Q: What does HSE give for Ag₅ZrMg₄(110) surface (P4/mmm) (6.8-Å-thick slab)?
A: The calculated VBM–CBM gap is 0.00 eV.

Q: What does SG4 give for the neutral C interstitial in ThAsS (P4/nmm) (pure-element reservoirs, 24-atom supercell) (remark: doubtful)?
A: The defect formation enthalpy ΔH_f is 3.03 eV.

Q: What does r²SCAN give for Al₄Mg₂Sr₃(110) surface (C2/m) (8.8-Å-thick slab)?
A: The WF is 3.03 eV.

Q: What does HSE give for Y₂Se₃S (P1)?
A: The ρ is 4.844 g/cc, the avg. NN distance r_NN is 2.644 angstrom, the average S nearest-neighbor distance is 2.220 angstrom and the average Se nearest-neighbor distance is 2.645 angstrom.

Task: estimate the r²SCAN result for Pb₃SSeTe(100) surface (C2/m) (13.0-Å-thick slab).
Answer: ionization potential (IP) 4.55 eV

Q: What does LDA give for a neutral Sn-on-Ga antisite (site 1 of 2) in MgGa2SnO6 (R3) (40-atom cell)?
A: The calculated widest band gap in the vicinity of the Fermi level is 2.311 eV and the calculated gap between the highest occupied and lowest unoccupied levels is 0.000 eV.

Q: What does SCAN+rVV10 give for LaMg₈Sb₆(101̄1) surface (R3̄) (13.3-Å-thick slab)?
A: The WF is 3.91 eV.

Q: What does GGA-PBEsol give for CaRbSb(100) surface (P4/nmm) (10.7-Å-thick slab)?
A: The electron affinity is 2.22 eV.

Task: estimate the PET-MAD-S 1.6 (machine-learned potential) result for FrKI2 (R-3m).
Answer: K_0 9 GPa

Task: estimate the mBEEF result for the (110) surface of BaSr2Pd2 (Cmc21) (13.2 Å film) (remark: doubtful: it includes the strain energy of another functional's geometry).
Answer: specific surface energy 0.56 J/m^2

Q: What does PET-OMat-S (machine-learned potential) give for Cd2Zn4S2Te3Se (C2)?
A: The arithmetic mean of the Voigt and Reuss shear moduli is 21.38 GPa, the Young's modulus (Voigt–Reuss–Hill average) is 56.48 GPa, the max. Γ phonon freq. (computed cell) is 251.6 1/cm, the mixing energy relative to CdZn₂STe₂ and CdZn₂SSe₂ in the C222 structure is 7.584 meV per atom, the isotropic Poisson ratio (VRH) is 0.321 and the speed of sound (longitudinal, polycrystalline) is 3.760 km s⁻¹.

Q: What does PET-OMat-S (machine-learned potential) give for MgAu4Zn2Al (R-3m)?
A: The average volume per atom is 16.7 A^3/atom.